formula	space group	functional	electronic DOS in a window of about ±0.2 eV centered on the Fermi energy [states/eV per atom]	VRH shear modulus G [GPa]	E_VRH [GPa]	elastic stiffness coefficient c11 [GPa]	elastic stiffness coefficient c12 [GPa]	elastic stiffness coefficient c44 [GPa]
Cu3Li	Pm-3m, cubic	DFT (PBEsol)	0.322	42.10	111.8	134.9	94.76	68.78